Within PET-OMAD-S (machine-learned potential), the (11-20) surface of ilmenite NaSbO3 (R-3) (8.0 Å film) is found to have a surface formation energy of 1.1 J m-2. Within r2SCAN meta-GGA, the (110) surface of Sr2SnBiP2 (P4mm) (9.4 Å film) is found to have a surface formation energy of 0.4 J m-2. Within GGA-PBE, the (111) surface of AgCo3 (Pm-3m) (8.5 Å film) is found to have a surface formation energy of 1.3 J m-2. Within PW91, a (0 1 0)-oriented TiNbGe$_2$ surface (Cmmm, orthorhombic) (7.0 Å film) (remark: doubtful: it includes the strain energy of another functional's geometry) is found to have a surface formation energy of 1.0 J m-2. a (0 0 1)-oriented AuTeI surface (P2$_1$/c, monoclinic) (10.7 Å film) was studied in GGA-PBE (remark: doubtful: it includes the strain energy of another functional's geometry), where its surface formation energy equals 0.2 J m-2. Within PBE+D3(BJ), a (11-20)-oriented Al$_3$NP$_2$ surface (P3m1, trigonal) (5.4 Å film) (remark: doubtful: it includes the strain energy of another functional's geometry) is found to have a surface formation energy of 1.0 J m-2. a (10-10)-oriented Zr$_2$TaC$_3$ surface (P-3m1, trigonal) (11.2 Å film) was studied in GGA-PBEsol, where its surface formation energy equals 3.7 J m-2. a (1 0 0)-oriented MgZnO$_2$ surface (Cmmm, orthorhombic) (3.9 Å film) was studied in GGA-PBEsol, where its surface formation energy equals 3.0 J m-2. Within PBE+D4, the (110) surface of CuAlTe2 (I-42d) (4.2 Å film) (remark: doubtful: it includes the strain energy of another functional's geometry) is found to have a surface formation energy of 0.5 J m-2. Within MACE-MPA-0 (machine-learned potential), the (110) surface of bcc Fe (Im-3m) (9.9 Å film) is found to have a surface formation energy of 2.3 J m-2. Experiment gives Fe (bcc, Im-3m) a mean surface energy of 2.1 J/m². Within GGA-PBE, a (11-20)-oriented La$_3$ScGe$_3$ surface (P-6m2, hexagonal) (9.4 Å film) is found to have a surface formation energy of 0.9 J m-2. The (101) surface of LaNi2As2 (I4/mmm) (7.6 Å film) was studied in PET-OMat-S (machine-learned potential), where its surface formation energy equals 0.8 J m-2. Within GGA-PBEsol, a (1 0 0)-oriented PtNi$_6$ surface (C2/m, monoclinic) (5.0 Å film) is found to have a surface formation energy of 2.7 J m-2. Within LAK, the (010) surface of Bi3SbSeTe5 (Cm) (8.6 Å film) (remark: doubtful: it includes the strain energy of another functional's geometry) is found to have a surface formation energy of 0.2 J m-2. The (0 0 1) facet of InSe (indium monoselenide) (Pnnm, orthorhombic) (4.1 Å film) was studied in MACE-MPA-0+D3(BJ) (machine-learned potential), where its surface formation energy equals 0.3 J m-2. Within WC, a (1 0 0)-oriented TiAl3-type NbGa$_3$ surface (7.7 Å film) (remark: doubtful: it includes the strain energy of another functional's geometry) is found to have a surface formation energy of 1.8 J m-2.